DFT results

Within r2SCAN, an O atom (bonded to 3 In and 1 Zn; 2.87 Å from the defect) at an O vacancy holding one H (charge -1; as H on metal; the missing O was bonded to 3 In; nearest metals In at 1.8 Å, In at 2.1 Å, In at 2.4 Å, In at 3.4 Å and In at 3.6 Å) in amorphous InZnO_x (In/Zn = 5/1) (remark: not checked against measurements; a learned potential made the glass; it may ionize in a larger cell; metals trap two of the electrons, and in HSE06 such forms are almost never as stable as charge +1; without the cell's charged background, about 0.2 eV higher per unit of positive charge; with the core hole its sign may differ) is found to have a ΔE_B(O 1s, initial state) with respect to the pristine-film O average of 0.09 eV and an initial-state chemical shift of the O 1s XPS binding energy from the same atom's defect-free value of 0.25 eV.
Within r2SCAN, an O atom (bonded to 3 Ga; 3.20 Å from the defect) at interstitial H (charge -1; as H on metal; nearest metals Ga at 1.5 Å, Ga at 2.5 Å, Ga at 2.8 Å, Ga at 3.0 Å and Ga at 3.2 Å) in a-Ga2O3 (remark: not checked against measurements; a learned potential made the glass; usually not the lowest form at this charge; includes a lasting rearrangement of the glass; without the cell's charged background, about 0.2 eV higher per unit of positive charge; with the core hole its sign may differ) is found to have a ΔE_B(O 1s, initial state) with respect to the pristine-film O average of 0.30 eV and an initial-state chemical shift of the O 1s XPS binding energy from the same atom's defect-free value of -0.01 eV.